At the G0W0@r2SCAN level, MgP2 in Pna21, No. 33 shows a calculated least direct gap by G0W0 with spin-orbit coupling of 2.56 eV and a calculated excess of the least direct gap over the band gap by G0W0 with spin-orbit coupling of 0.26 eV.